Compound	Symmetry	Case	Method	Result
Ga2SeSTe	Cc, no. 9	-	PET-OMAD-S (machine-learned potential)	cell volume per atom 26.6 Å³/atom
ScZrPd<sub>4</sub>Ga<sub>2</sub>	P-6m2, hexagonal	-	HSEsol	computed band gap E<sub>g</sub> 0.00 eV
La<sub>2</sub>Ru<sub>2</sub>GeSi	P4mm, tetragonal	-	r²SCAN	heat of formation -0.80 eV atom⁻¹
Sr2PdCu	R3m	-3% biaxial strain in the (11-20) plane	r²SCAN	computed band gap E<sub>g</sub> 0.00 eV